We ran GGA-PBEsol on the rhombohedral C3 W4(11-20) surface (#166) (6.0 Å thick film) and found that its γ$_{surf}$ is 2.77 J/m². We ran LDA on the tetragonal Cu2 Mg1 S4 Si1(100) surface (#121) (13.4 Å thick film) (remark: doubtful: it includes the strain energy of another functional's geometry) and found that its γ$_{surf}$ is 1.15 J/m². When the tetragonal Pd4 Sc5 Zn1(110) surface (#123) (6.9 Å thick film) is calculated with PET-OMat-S (machine-learned potential), the γ$_{surf}$ is 1.14 J/m². When the monoclinic Ca1 P3(110) surface (#12) (10.6 Å thick film) is calculated with HSE (remark: doubtful: it includes the strain energy of another functional's geometry), the γ$_{surf}$ is 0.97 J/m². When the rhombohedral Al1 Ca1 Pt1 Sr1(11-20) surface (#160) (6.5 Å thick film) is calculated with GGA-PBEsol, the γ$_{surf}$ is 0.83 J/m². When the tetragonal Ga2 Ti1(001) surface (#141) (12.1 Å thick film) is calculated with GGA-PBEsol, the γ$_{surf}$ is 1.48 J/m². When the tetragonal Cu1 Ir2 Nb1(100) surface (#139) (5.9 Å thick film) is calculated with vdW-DF3-opt1 (remark: doubtful: it includes the strain energy of another functional's geometry), the γ$_{surf}$ is 3.05 J/m². We ran GGA-PBEsol on the tetragonal Ge2 Ir2 U1(100) surface (#129) (6.2 Å thick film) (remark: not the ground state) and found that its γ$_{surf}$ is 1.72 J/m². We ran r²SCAN on the rhombohedral Cd3 Hg2 Se1 Te4(11-20) surface (#160) (6.8 Å thick film) and found that its γ$_{surf}$ is 0.24 J/m². We ran GGA-PBEsol on the (100) surface of Hf2Nb3C2N3 (C2/m) (9.2 Å film) and found that its γ$_{surf}$ is 3.85 J/m². We ran PBEsol+D3(BJ) on the tetragonal Al2 As1 Ga1 Sb2(100) surface (#119) (6.4 Å thick film) (remark: doubtful: it includes the strain energy of another functional's geometry) and found that its γ$_{surf}$ is 0.92 J/m². When the (100) surface of Co2Pt4Ni3 (C2/m) (12.2 Å film) is calculated with HSE (remark: doubtful: it includes the strain energy of another functional's geometry), the γ$_{surf}$ is 1.71 J/m². We ran LDA on the theta-Al$_{2}$Cu(101) surface (#140) (5.6 Å thick film) (remark: doubtful: it includes the strain energy of another functional's geometry) and found that its γ$_{surf}$ is 1.37 J/m². When the trigonal Cu1 Ir4 Ru1 W2(11-20) surface (#156) (5.5 Å thick film) is calculated with GGA-PBEsol, the γ$_{surf}$ is 3.34 J/m². We ran r²SCAN on the (110) surface of AgIn4 (I4/m) (9.8 Å film) (remark: doubtful: the cells may differ in a second way, such as a distortion that only some of them made, so their differences needn't come from the stated change) and found that its γ$_{surf}$ is 0.32 J/m². We ran HSE on the (010) surface of Cd4HgS4Se (Cm) (6.2 Å film) and found that its γ$_{surf}$ is 0.37 J/m².